DFT results

a nonpolar o-phase (Pbcn) ZrO2 (110) film with 4 layers of metal ions and vacuum on both sides (planes indexed using lattice constants 5.0, 5.6, 5.2 Å, after adsorption of 3 H2O on each face of the 39 Å² cell) was studied in r²SCAN+rVV10 (remark: not checked against measurements; the Pbcn crystal isn't quite a minimum; it may have no barrier to the lower form; only metastable), where its ΔE vs. bulk m-phase (P21/c) and free H2O at 0 K equals 47.1 meV per cation and its energy relative to the most stable structure found for this film equals 59 meV per cation. an isolated slab with 6 metal-atom layers built from bulk antipolar Pbca Hf0.5Zr0.5O2 in the (001) orientation (indexed with a = 10.0 Å, b = 5.2 Å, c = 5.1 Å, alternating Hf/Zr layers, coverage of 2 H2O per 53 Å² surface cell on each side) was studied in r²SCAN on r²SCAN+rVV10 geometries (remark: not checked against measurements), where its ΔE vs. bulk m-phase (P21/c) and free H2O at 0 K equals 170.4 meV per cation and its bulk energy of the parent phase with respect to monoclinic P21/c bulk equals 41.3 meV per cation. an unsupported 2-cation-layer HfO2 (110) slab cleaved from the tetragonal P42/nmc phase (planes indexed using lattice constants 3.6, 3.6, 5.2 Å, after adsorption of 2 H2O on each face of the 26 Å² cell) was studied in PBEsol on r²SCAN+rVV10 geometries (remark: not checked against measurements), where its ΔE vs. bulk m-phase (P21/c) and free H2O at 0 K equals -115.4 meV per cation and its bulk energy of the parent phase with respect to monoclinic P21/c bulk equals 134.8 meV per cation.